Computed values

| Formula | Symmetry | System | Theory | Remark | K0 [GPa] |
|---|---|---|---|---|---|
| intermetallic NbRu₂ | Immm | - | GGA-PBEsol | - | 266 |
| intermetallic HfRhNiSn | F-43m | - | HSE | - | 182 |
| intermetallic FeCoAl₂ | Fm-3m | at 10 GPa | GGA-PBEsol | - | 236 |
| V₄CN | P-3m1 | - | SevenNet-l3i5 (machine-learned potential) | - | 211 |
| CdHg₂SeTe₂ | Cm | - | GGA-PBEsol | - | 44 |
| AsSeBr | R3m | - | rev-vdW-DF2 | - | 28 |
| ordered Sr₁.₇₅Ca₀.₂₅P | R3m | - | HSE06+D3(BJ) | - | 20 |
| intermetallic Y₃RuZn₂ | P4/mmm | - | GGA-PBEsol | - | 80 |
| intermetallic NbTaCo | Imma | - | MACE-MPA-0 (machine-learned potential) | - | 203 |
| PbGe₃ (lead germanide) | I-42d | - | PET-OMAD-S (machine-learned potential) | - | 49 |
| LiZrRhSi | F-43m | - | PET-MAD-S 1.6 (machine-learned potential) | - | 136 |
| intermetallic RuNiCu₄ | P4/mmm | - | GGA-PBEsol | - | 203 |
| NaBaP (sodium barium phosphide) | P-62m | - | GGA-PBEsol | - | 36 |
| ordered Cd₀.₆₂₅Hg₀.₁₂₅Zn₀.₂₅S | P3m1 | - | Stillinger-Weber (force field) | - | 72 |
| intermetallic Fe₃Cu₄Ga | P4/mmm | - | GGA-PBEsol | - | 170 |
| Y2Fe4SiGe3 | Amm2 | - | r²SCAN | doubtful: it relaxed to a cell whose proportions differ from the given one's by over 8% | 118 |